Computed values

B incorporated on the Zn sublattice in ZnBeTe2 in P-4m2, #115 was studied in the study of a defect in HSE06 (with r²SCAN+rVV10's lattice and size correction), where its depth of the defect donor level from the conduction band edge (HSE06 hybrid functional) equals 0.61 eV, its EA − E_VBM of the defect (HSE06) equals 1.90 eV and its HSE06-calculated depth ΔE of the deepest defect level from the closer of Ec and Ev equals 0.61 eV.

Within a hydrogen-like model (on r²SCAN's band mass), Sn_In in tetragonal InGaN2 in I-42d, #122 (remark: a hydrogen-like estimate) is found to have a depth of the defect donor level from the conduction band edge (HSE06 hybrid functional) of 0.01 eV and a HSE06-calculated depth ΔE of the deepest defect level from the closer of Ec and Ev of 0.01 eV.

Within the study of a defect in HSE06 (with r²SCAN's lattice and size correction), W_Ga in triclinic Ga3AlO6 in P-1, #2 is found to have a depth of the defect donor level from the conduction band edge (HSE06 hybrid functional) of 0.83 eV and a HSE06-calculated depth ΔE of the deepest defect level from the closer of Ec and Ev of 1.98 eV.

Cl on O's site in V2O5 in Pnma was studied in the study of a defect in HSE06 (with r²SCAN+rVV10's lattice and size correction), where its depth of the defect donor level from the conduction band edge (HSE06 hybrid functional) equals 1.43 eV and its HSE06-calculated depth ΔE of the deepest defect level from the closer of Ec and Ev equals 1.43 eV.